DFT results

- K4CaBr6 (R-3c): r²SCAN+rVV10 avg. Bader charge (K) 0.85 e, avg. Bader charge (Ca) 1.53 e, avg. Bader charge (Br) -0.82 e
- CuAlO(AsO4) (P21/c): r2SCAN Bader volume averaged over Cu sites 10.6 Å³, Bader volume averaged over Al sites 3.5 Å³, Bader volume averaged over As sites 7.4 Å³, Bader volume averaged over O sites 15.8 Å³
- C12H9InO6 (Pmc2_1): r²SCAN+rVV10 effective electron mass in the a direction 4.0 m₀, electron effective mass along b 5.0 m₀, effective mass of electrons along the crystallographic c axis 7.7 m₀
- HfCoZn (Cmcm): r2SCAN ωp 4.55 eV, √⟨v_F²⟩ 5.06 ×10⁵ m/s, ρ0λ product 12.9 ×10⁻¹⁶ Ω m², minimum plasma energy ħω_p 3.40 eV, largest principal plasma frequency 5.55 eV, resistivity × MFP along the best axis 9.38 ×10⁻¹⁶ Ω m²
- Ag7Sb (Fm-3m): r2SCAN N(EF) including spin-orbit coupling 0.22 per eV per atom
- NiRhCuAl (F-43m): r2SCAN ε′(633 nm) -3.9, imaginary part of the dielectric constant at a wavelength of 633 nm 19
- Co2AgZn9 (P4/mmm): r2SCAN shear modulus of elasticity 47.1 GPa, Young's modulus (Y) 124 GPa, Poisson's ratio (μ) 0.32, D_calc 8.43 g/cm3, incompressibility K 113 GPa, universal anisotropy index A^U 1.4
- Ti3NiGa2 (P4/mmm): r2SCAN titanium 3d density of states at the Fermi energy per eV per titanium atom 1.01, nickel 3d density of states at the Fermi energy per eV per nickel atom 0.37, gallium 4s density of states at the Fermi energy per eV per gallium atom 0.016, gallium 4p density of states at the Fermi energy per eV per gallium atom 0.14
- TlIF (P2_1/c): r²SCAN+rVV10 ΔHf -1.2 eV/atom
- Rb3NaAg2Sb2 (Pm): r²SCAN+rVV10 Sb 5p electron count per atom (filled states) 4.5, centroid of the occupied Sb 5p PDOS (E_VBM = 0) -0.89 eV
- Ba4CaMn2O9 (P321): HSE06 calculated smallest direct gap 4.12 eV
- TaNb12Pt3 (Pmmm): r2SCAN avg. Bader charge (Ta) -0.49 e, avg. Bader charge (Nb) 0.57 e, avg. Bader charge (Pt) -2.12 e
- W2N (P63/mmc): r2SCAN main component Vzz of the EFG tensor at W -1.61 ×10²¹ V/m², EFG asymmetry parameter η at the W site 0.00, main component Vzz of the EFG tensor at N 0.73 ×10²¹ V/m², EFG asymmetry parameter η at the N site 0.00, magnitude of CQ(N) 0.362 MHz, maximum nitrogen nuclear quadrupole resonance (NQR) frequency 0.271 MHz
- YZn2Ga (Amm2): r2SCAN yttrium 4d density of states at the Fermi energy per eV per yttrium atom 0.68, zinc 3d density of states at the Fermi energy per eV per zinc atom 0.011, gallium 4s density of states at the Fermi energy per eV per gallium atom 0.027, gallium 4p density of states at the Fermi energy per eV per gallium atom 0.23
- BaCoO3 (Cmcm): HSE06 calculated bandgap 2.4 eV
- SrLa2TiN4 (Cmcm): r2SCAN Bader volume averaged over Sr sites 19.8 Å³, Bader volume averaged over La sites 19.7 Å³, Bader volume averaged over Ti sites 8.9 Å³, Bader volume averaged over N sites 18.4 Å³